DFT results

| Compound | Space group | System | Method | Remark | Result |
|---|---|---|---|---|---|
| Br₄InKTl₂ | P2/m | - | PET-MAD-S 1.6 (machine-learned potential) | without LO-TO splitting | top optical phonon 119 cm-1 |
| At₃Ca₅P₃Sr | Cm | at p = 6 GPa | DFT (PBEsol) | - | static permittivity 11.5 |
| C₃Hf₂Nb | P3̄m1 | uniaxially strained by +1.6% along [0001], zero transverse strain | MS-B86bl | - | density of states within about 0.2 eV of the Fermi level 0.256 states/eV per atom; energy relative to the unstrained cell 4.819 meV/atom; uniaxial stress, positive in tension 7.996 GPa |
| LaZnGa3 | I-4m2 | - | DFT (r2SCAN) | - | resistivity times mean free path, ρλ (along c) 38.81 10⁻¹⁶ Ω m² |
| C₂Cr₂Sr | I4/mmm | - | SCAN | doubtful: it includes the strain energy of another functional's geometry | energy of formation 0.02 eV/atom |
| RaS | Fm-3m | - | optB88-vdW | - | calculated band gap 2.37 eV |
| AsGaInP | P3m1 | - | DFT (r2SCAN) | - | density 4.971 g/cm³; mean distance to the nearest neighbour 2.438 Å; lattice constant a 4.080 Å; lattice constant c 6.729 Å; mean distance from the As site to its 4 nearest neighbours 2.528 Å |
| Te₄Ti₃ | R3̄m | - | optB86b-vdW | - | density of states within about 0.2 eV of the Fermi level 1.210 states/eV per atom; spin polarisation near the Fermi level 69.60 %; largest spin moment on one atom 1.117 μB |
| CdMg₃Se₆Zn₂ | P3m1 | - | PET-MAD-S 1.6+D3(BJ) (machine-learned potential) | - | lowest optical phonon at the zone centre (negative if imaginary) 26.80 cm⁻¹; mean lattice thermal conductivity at 300 K 7.073 W/(m K); lattice thermal conductivity across the c axis at 300 K 8.673 W/(m K); lattice thermal conductivity along the c axis at 300 K 3.874 W/(m K); mean lattice thermal conductivity at 300 K with a single isotope of each element 7.449 W/(m K) |
| NTi₂Zn | Cmcm | - | DFT (LDA) | doubtful: it includes the strain energy of another functional's geometry | energy of formation -1.31 eV/atom |
| La₂O₂Te (lanthanum oxytelluride) | P3̄m1 | - | hybrid DFT (HSE06) | - | lowest optical phonon at the zone centre (negative if imaginary) 100.5 cm⁻¹ |
| Cu₂Ti₃Zn | P4/mmm | - | DFT (PBEsol) | - | density of states within about 0.2 eV of the Fermi level 1.000 states/eV per atom; spin polarisation near the Fermi level -6.95 %; shear modulus (Hill average) 40.85 GPa; Young's modulus (Hill average) 111.5 GPa; elastic constant C11 157.4 GPa; elastic constant C12 122.9 GPa |
| H₅KMgNa₂ | Immm | - | DFT (r2SCAN) | - | hole mass (harmonic mean over directions) 1.064 m_e |
| Co₃Ni₂Pt | P4/mmm | - | EAM (force field) | - | volume 11.6 Å³/atom |
| BaKO₆V₂ | Fm3̄m | constrained to the KBaTa₂O₆ lattice | DFT (r2SCAN) | - | mean distance to the nearest neighbour 2.189 Å; mean distance from the V site to its 6 nearest neighbours 2.021 Å |
| CdCsO₄RbZr | I4̄ | - | DFT (PBEsol) | - | elastic constant C33 38.32 GPa; elastic constant C44 15.12 GPa; highest zone-centre vibration of the computed cell 729.9 cm⁻¹; Poisson's ratio (Hill average) 0.391; longitudinal speed of sound in a polycrystal 3.392 km/s; transverse speed of sound in a polycrystal 1.438 km/s |
| HfZr2S6 | P-31m | - | rev-vdW-DF2 | - | energy of formation -1.80 eV/atom |
| Sn3As4 | P-43m | - | PBEsol on HSE06 bands + spin-orbit coupling | - | electron mobility at 300 K (mean over directions) 2265 cm²/(V s); hole mobility at 300 K (mean over directions) 31.85 cm²/(V s) |
| Ru₄Sc₃W | P4/mmm | - | DFT (PBEsol) | - | elastic constant C33 305.8 GPa; elastic constant C44 77.38 GPa; Poisson's ratio (Hill average) 0.301; longitudinal speed of sound in a polycrystal 5.533 km/s; transverse speed of sound in a polycrystal 2.954 km/s; elastic Debye temperature 393.6 K |
| BeHg4STe4 | Imm2 | - | DFT (PBEsol) | without LO-TO splitting | top optical phonon 403 cm-1 |
| CHfN₂Ti₂ | I4/mmm | - | PET-OMAD-S (machine-learned potential) | without LO-TO splitting | top optical phonon 668 cm-1 |
| HgSe₆Zn₅ | C222 | - | DFT (r2SCAN) | - | mean electron mass 0.10 m_e |
| Eu₂FeH₆ | Fm3̄m | (001) in-plane biaxial strain of -1% | N12 | - | volume 10.1 Å³/atom |
| ScPd5Sb | P4/mmm | - | SevenNet-l3i5 (machine-learned potential) | - | energy of formation -0.68 eV/atom |